According to r2SCAN meta-GGA, Y2InS4 in Fd-3m has a net moment of 0.0 μB per atom.

At the r2SCAN+rVV10 level, BiMnTe₂I in C2/m shows a net moment of 0.0 μB per atom.

According to DFT-LDA, HfOsSi in F-43m has a net moment of 0.0 μB per atom.

At the r2SCAN meta-GGA level, CsIrF₆ in I-4m2 (remark: the magnetic order is undecided) shows a net moment of 0.0 μB per atom.

According to r2SCAN meta-GGA, Pd2BeZn in P4/mmm has a net moment of 0.0 μB per atom.

According to r2SCAN meta-GGA, RbPb₂Lu₄Te₃ in R-3m has a net moment of 0.0 μB per atom.

According to GGA-PBEsol, Ba₃Nb₄O₁₂ in P4/mmm has a net moment of 0.0 μB per atom.

At the r2SCAN meta-GGA level, Au₄Al in P-42₁c shows a net moment of 0.0 μB per atom.

At the r2SCAN+D4 level, (POBr3)(P4O9) in R3m shows a net moment of 0.0 μB per atom.

At the r2SCAN meta-GGA level, Ba₅Al₅Pb in P-6m2 shows a net moment of 0.0 μB per atom.

According to GGA-PBE, Zr4GeSb2 in I4/mcm has a net moment of 0.0 μB per atom.

At the GGA-PBE level, Ho₂AlSi₂ in Immm (remark: 4f moments left out) shows a net moment of 0.0 μB per atom.

At the r2SCAN meta-GGA level, VMo2N3 in P63/mcm shows a net moment of 0.0 μB per atom.

At the GGA-PBE level, Rb₃BO₃ (rubidium orthoborate) in Cmcm shows a net moment of 0.0 μB per atom.

At the GGA-PBE level, w-BN in P63mc shows a net moment of 0.0 μB per atom.

At the GGA-PBE level, K₂CrS₂ in Ibam shows a net moment of 0.0 μB per atom.

According to GGA-PBE, CaHo₅IO₁₂ in P1 (remark: 4f moments left out) has a net moment of 0.0 μB per atom.

At the HSEsol level, Na₂ThS₃ in R-3 shows a net moment of 0.0 μB per atom.

At the r2SCAN meta-GGA level, CsPtSb in P-6m2 shows a net moment of 0.0 μB per atom.

According to r2SCAN meta-GGA, FeZnAs in P4/nmm has a net moment of 0.0 μB per atom.

At the HSE06 hybrid DFT level, CdB2O4 in C2/c shows a net moment of 0.0 μB per atom.

According to r2SCAN meta-GGA, Hg₂Mn₂OF₆ in Fd-3m (remark: the magnetic order is undecided) has a net moment of 0.8 μB per atom.

At the r2SCAN meta-GGA level, SmSbO₄ (samarium orthoantimonate) in P2/c (remark: 4f moments left out) shows a net moment of 0.0 μB per atom.

According to r2SCAN+rVV10, LiGaS2 in I-42d has a net moment of 0.0 μB per atom.

According to r2SCAN+U, Co₃F₄ in Fd-3m (remark: the magnetic order is undecided) has a net moment of 1.0 μB per atom.

According to GGA-PBE, Rb2NaYH6 in Fm-3m has a net moment of 0.0 μB per atom.

According to r2SCAN meta-GGA, Ni₂PdO₃ in P-3m1 has a net moment of 0.0 μB per atom.

According to r2SCAN meta-GGA, CaIr₄Be₂Zn₂ in I4/mmm (remark: the magnetic order is undecided) has a net moment of 0.2 μB per atom.

According to r2SCAN meta-GGA, Cu₅O₈ in I-4m2 has a net moment of 0.0 μB per atom.

At the r2SCAN meta-GGA level, CsPtP in P21/c shows a net moment of 0.0 μB per atom.

At the r2SCAN+rVV10 level, CsAgF4 in I4/mcm shows a net moment of 0.0 μB per atom.

At the HSEsol level, Rb₂PtAs₂ in Cmcm shows a net moment of 0.0 μB per atom.